{"formula": "amorphous 5:1:6 indium-gallium-zinc oxide", "case": "In atom (bonded to 5 O; 3.20 Å from the defect) at interstitial H (charge -1; as a hydroxyl; nearest metals Zn at 2.3 Å, Zn at 2.4 Å, Zn at 2.5 Å, In at 2.5 Å and Zn at 2.8 Å)", "xc": "r2SCAN", "remark": "not checked against measurements; a learned potential made the glass; it may ionize in a larger cell; metals trap two of the electrons, and in HSE06 such forms are almost never as stable as charge +1; without the cell's charged background, about 0.2 eV higher per unit of positive charge; with the core hole its sign may differ", "initial-state chemical shift of the In 1s binding energy from its mean in the defect-free film [eV]": -0.09, "initial-state ΔBE(In 1s) vs. the same atom without the defect [eV]": 0.05}
{"formula": "amorphous 2:1:2 indium-gallium-zinc oxide", "case": "In atom (bonded to 5 O; 3.76 Å from the defect) at an O vacancy (charge 0; the missing O was bonded to 1 In, 1 Ga and 1 Zn; nearest metals Ga at 1.6 Å, In at 1.6 Å, Zn at 2.0 Å, In at 3.3 Å and Zn at 3.4 Å)", "xc": "r2SCAN", "remark": "not checked against measurements; a learned potential made the glass; with the core hole its sign may differ", "initial-state chemical shift of the In 1s binding energy from its mean in the defect-free film [eV]": 0.33, "initial-state ΔBE(In 1s) vs. the same atom without the defect [eV]": -0.10}
{"formula": "amorphous In-Zn oxide (In:Zn = 2:1)", "case": "In atom (bonded to 5 O; 3.06 Å from the defect) at interstitial H (charge -1; as a hydroxyl; nearest metals Zn at 2.4 Å, Zn at 2.5 Å, In at 2.7 Å, In at 2.8 Å and In at 3.0 Å)", "xc": "r2SCAN", "remark": "not checked against measurements; a learned potential made the glass; metals trap two of the electrons, and in HSE06 such forms are almost never as stable as charge +1; includes a lasting rearrangement of the glass; without the cell's charged background, about 0.2 eV higher per unit of positive charge; with the core hole its sign may differ", "initial-state chemical shift of the In 1s binding energy from its mean in the defect-free film [eV]": 0.08, "initial-state ΔBE(In 1s) vs. the same atom without the defect [eV]": 0.07}
{"formula": "amorphous ternary oxide containing indium and gallium in a mole ratio of 1 to 1", "case": "In atom (bonded to 5 O; 2.78 Å from the defect) at interstitial H (charge +1; as a hydroxyl; nearest metals Ga at 2.4 Å, Ga at 2.7 Å, In at 2.8 Å, In at 2.8 Å and In at 2.8 Å)", "xc": "r2SCAN", "remark": "not checked against measurements; a learned potential made the glass; without the cell's charged background, about 0.2 eV higher per unit of positive charge; with the core hole its sign may differ", "initial-state chemical shift of the In 1s binding energy from its mean in the defect-free film [eV]": 0.03, "initial-state ΔBE(In 1s) vs. the same atom without the defect [eV]": 0.25}
{"formula": "amorphous InGaZnO4 (cooled at 3 K/ps)", "case": "In atom (with a share of the trapped electrons; neighbours O at 2.12, 2.22, 2.27 and 2.33 Å; nearest metal In at 2.86 Å; 1.78 Å from the defect) at an O vacancy holding one H (charge -1; as H on metal; the missing O was bonded to 2 In and 1 Zn; nearest metals In at 1.8 Å, In at 1.9 Å, Zn at 2.2 Å, Ga at 3.3 Å and Zn at 3.5 Å)", "xc": "r2SCAN", "remark": "not checked against measurements; a learned potential made the glass; it may ionize in a larger cell; metals trap two of the electrons, and in HSE06 such forms are almost never as stable as charge +1; without the cell's charged background, about 0.2 eV higher per unit of positive charge; with the core hole its sign may differ", "initial-state chemical shift of the In 1s binding energy from its mean in the defect-free film [eV]": 0.14, "initial-state ΔBE(In 1s) vs. the same atom without the defect [eV]": 0.15}
{"formula": "amorphous 3:1:1 indium-gallium-zinc oxide", "case": "In atom (bonded to 6 O; 2.94 Å from the defect) at an O vacancy (charge 0; the missing O was bonded to 2 In and 1 Ga; nearest metals In at 1.4 Å, Ga at 1.8 Å, In at 2.9 Å, In at 3.3 Å and Zn at 3.5 Å)", "xc": "r2SCAN", "remark": "not checked against measurements; a learned potential made the glass; includes a lasting rearrangement of the glass; with the core hole its sign may differ", "initial-state chemical shift of the In 1s binding energy from its mean in the defect-free film [eV]": 0.68, "initial-state ΔBE(In 1s) vs. the same atom without the defect [eV]": 0.37}
{"formula": "amorphous 2:3:1 indium-gallium-zinc oxide", "case": "In atom (with a share of the trapped electrons; neighbours O at 2.14, 2.15, 2.18 and 2.19 Å; nearest metal Ga at 2.68 Å; 1.75 Å from the defect) at an O vacancy (charge 0; the missing O was bonded to 1 In and 2 Ga; nearest metals Ga at 1.6 Å, In at 1.7 Å, Ga at 2.2 Å, Zn at 2.9 Å and In at 3.1 Å)", "xc": "r2SCAN", "remark": "not checked against measurements; a learned potential made the glass; with the core hole its sign may differ", "initial-state chemical shift of the In 1s binding energy from its mean in the defect-free film [eV]": 0.18, "initial-state ΔBE(In 1s) vs. the same atom without the defect [eV]": 0.03}
{"formula": "amorphous In-Ga-Zn oxide (In:Ga:Zn = 4:1:1)", "case": "In atom (bonded to 5 O; 2.64 Å from the defect) at an O vacancy holding two H (charge +2; as one H on metal and a hydroxyl; the missing O was bonded to 3 In; nearest metals In at 2.1 Å, In at 2.1 Å, In at 2.2 Å, In at 3.0 Å and In at 3.5 Å)", "xc": "r2SCAN", "remark": "not checked against measurements; a learned potential made the glass; the structure isn't a minimum in HSE06; without the cell's charged background, about 0.2 eV higher per unit of positive charge; with the core hole its sign may differ", "initial-state chemical shift of the In 1s binding energy from its mean in the defect-free film [eV]": 0.39, "initial-state ΔBE(In 1s) vs. the same atom without the defect [eV]": 0.19}
{"formula": "amorphous ternary oxide containing indium and zinc in a mole ratio of 5 to 1", "case": "In atom (neighbours O at 2.07, 2.10, 2.12, 2.14 and 2.19 Å; nearest metal In at 3.14 Å; 2.56 Å from the defect) at interstitial H (charge +1; as a hydroxyl; nearest metals Zn at 2.5 Å, In at 2.6 Å, In at 2.6 Å, In at 3.0 Å and Zn at 3.2 Å)", "xc": "r2SCAN", "remark": "not checked against measurements; a learned potential made the glass; without the cell's charged background, about 0.2 eV higher per unit of positive charge; with the core hole its sign may differ", "initial-state chemical shift of the In 1s binding energy from its mean in the defect-free film [eV]": 0.14, "initial-state ΔBE(In 1s) vs. the same atom without the defect [eV]": 0.39}
{"formula": "amorphous 10:1:1 indium-gallium-zinc oxide", "case": "In atom (with a share of the trapped electrons; neighbours O at 2.09, 2.12, 2.12 and 2.20 Å; nearest metal Ga at 2.81 Å; 2.05 Å from the defect) at an O vacancy with one H 2.5 Å away (charge -1; as H on metal; the missing O was bonded to 3 In and 1 Ga; the metals nearest to the vacant site are Ga at 1.6 Å, In at 2.1 Å, In at 2.2 Å, In at 2.4 Å and In at 3.6 Å)", "xc": "r2SCAN", "remark": "not checked against measurements; a learned potential made the glass; the structure isn't a minimum in HSE06; metals trap two of the electrons, and in HSE06 such forms are almost never as stable as charge +1; without the cell's charged background, about 0.2 eV higher per unit of positive charge; with the core hole its sign may differ", "initial-state chemical shift of the In 1s binding energy from its mean in the defect-free film [eV]": 0.20, "initial-state ΔBE(In 1s) vs. the same atom without the defect [eV]": -0.03}
{"formula": "amorphous 5:1:3 indium-gallium-zinc oxide", "case": "In atom (bonded to 5 O; 2.51 Å from the defect) at two interstitial H from a split H2 (charge 0; as one H on metal and a hydroxyl; the metals nearest to either H are Zn at 1.7 Å, Zn at 2.0 Å, In at 2.5 Å, In at 2.6 Å and In at 2.6 Å)", "xc": "r2SCAN", "remark": "not checked against measurements; a learned potential made the glass; with the core hole its sign may differ", "initial-state chemical shift of the In 1s binding energy from its mean in the defect-free film [eV]": -0.05, "initial-state ΔBE(In 1s) vs. the same atom without the defect [eV]": 0.12}
{"formula": "amorphous ternary oxide containing indium and gallium in a mole ratio of 1 to 2", "case": "In atom (bonded to 5 O; 3.13 Å from the defect) at an O vacancy (charge +2; the missing O was bonded to 3 Ga; nearest metals Ga at 1.8 Å, Ga at 2.1 Å, Ga at 2.8 Å, In at 3.1 Å and Ga at 3.5 Å)", "xc": "r2SCAN", "remark": "not checked against measurements; a learned potential made the glass; without the cell's charged background, about 0.2 eV higher per unit of positive charge; with the core hole its sign may differ", "initial-state chemical shift of the In 1s binding energy from its mean in the defect-free film [eV]": 0.30, "initial-state ΔBE(In 1s) vs. the same atom without the defect [eV]": 0.06}